PBEsol run on CsK3H4O4 in P1 finished: density = 3.033 g/cm^3, avg. NN distance rNN = 1.550 Å, a-axis length = 5.704 Å, lattice parameter b = 5.747 Å, unit-cell edge length c = 5.774 Å, average distance from Cs to its 11 nearest neighbors = 2.968 Å
r2SCAN run on In7P4Sb3 in R3m finished: density = 5.173 g/cm^3, avg. NN distance rNN = 2.627 Å, a-axis length = 4.371 Å, unit-cell edge length c = 75.25 Å, mean distance between the indium site and the 4 closest atoms = 2.684 Å